First-principles data

Within DFT-r2SCAN, the (011) surface of Ti5CN4 [Immm] (ending in half a plane of Ti over N, Ti, N, Ti and C) is found to have a tensile surface stress τ averaged over in-plane directions of 0.8 N/m.